short-circuited CoSi2(001)/Hf0.5Zr0.5O2(001)/CoSi2(001) capacitor with a ferroelectric Pca2_1 film and Si-terminated electrodes, 8 cation planes thick, ordered alloy, fluorite-type CoSi2 strained to fit the film, abrupt single-domain model, polarization counted from cubic fluorite, with 1/2 O removed for each outermost cation at its top interface; PBEsol on r²SCAN+rVV10 geometries (remark: not checked against measurements; the electrode is strained by up to 5.1%; such voltages were far off in lab checks, mostly with the wrong sign); internal bias voltage at zero displacement field (top minus bottom electron barrier height) -0.01 V
loss of one Cl atom from adsorbed RuCl4 to the Ru(0001) surface, leaving RuCl3* and Cl*, at a boron precoverage of 23.6 atoms per nm², supercell area of 1.02 nm²; rev-vdW-DF2 (remark: this method missed its lab check on clean surfaces' barriers; the layer has a lower arrangement that the search missed; the barrier may be far too high, as the path may not begin at the reactant's lowest pose; the layer rearranges into a higher form than its reference, and a lower one may exist; the search may have missed a lower arrangement of the layer); ETS relative to the gas-phase reactant -4.12 eV; change in transition-state energy from the clean surface, with both energies relative to the gas 1.79 eV
gaseous SbMe2(NiPr2)⁻, doublet, anion of: (diisopropylamido)dimethylantimony; ωB97X-D3(BJ) (remark: the ion is at best metastable); smallest antimony–carbon internuclear separation (central atom to ligand) 2.163 Å; largest Sb–C separation between centre and ligand 2.251 Å; d(Sb–N) 2.433 Å; angle C-Sb-C 87 °; narrowest C–Sb–N angle 81 °; max. bond angle C-Sb-N 135 °
InP in F-43m, O on P's site at the P core of the 30° Shockley partial, Burgers vector 1/6⟨112⟩, line along ⟨110⟩, glide plane (111), core structure: glide set, with its core atoms paired along the line, one defect per 16.7 Å of line; r2SCAN; nearest-neighbor distance of O in bulk, q = +1 2.35 Å; Löwdin partial charge of O in the bulk for the +1 charge state -0.72 e
(101) surface of α-cristobalite SiO2 with 4.9 F/nm², ligand transfer F* + SiHCl(CH3)2 → H* + SiFCl(CH3)2, which hands H to a top Si atom (originally bonded to 3 O and 1 F), 1.63 nm² supercell; r²SCAN+rVV10; zero-point correction to the activation barrier from the adsorbed state 0.00 eV; change in zero-point energy from the separated reactants to the transition state 0.03 eV; ZPE correction to E_ads before reaction 0.02 eV; ZPVE correction to ΔE_rxn (separated products relative to separated reactants) 0.01 eV
single Au adatom on Rh(111) with both in-plane lattice constants reduced by 1.5%; transition-state theory on r²SCAN+rVV10 with PBEsol's prefactor (remark: not checked against measurements; the slab's magnetism may be an artefact; only a scale, as the barrier is under 3 kT); hopping rate per path in the easiest direction at 250 °C 7.2e+10 s⁻¹; hopping rate per path in the easiest direction at 400 °C 1.3e+11 s⁻¹
SiCl4 adsorbed on Ni/Si-terminated NiSi(111) precovered with 1.9 (Cp) per nm², 1.54 nm² cell; rev-vdW-DF2 (remark: this method missed its lab check on clean surfaces; the clean surface's cell may differ in width); change in adsorption energy relative to the clean surface (positive = weaker binding) -0.09 eV
a-InGaZnO (In:Ga:Zn = 5:1:6), Ga atom (neighbours O at 1.79, 1.84 and 1.89 Å; nearest metal Zn at 2.78 Å; 1.64 Å from the defect) with the most spin in its sphere at an O vacancy holding one H (charge 0; as H on metal; the missing O was bonded to 1 In, 1 Ga and 2 Zn; nearest metals Ga at 1.6 Å, In at 2.0 Å, Zn at 2.6 Å, Zn at 2.7 Å and Zn at 2.7 Å); r2SCAN (remark: not checked against measurements; a learned potential made the glass; it may ionize in a larger cell; this method's Ga and In couplings were 30 to 70% too small in two measured radicals; the isotropic part lacks core polarization; this form is never the stable one in HSE06); isotropic hyperfine coupling a_iso of gallium-69 1131 MHz; smallest-magnitude ⁶⁹Ga A-tensor principal value 1078 MHz; principal value of A(⁶⁹Ga) with the second-largest magnitude 1080 MHz; largest-magnitude principal value of the ⁶⁹Ga hyperfine tensor 1236 MHz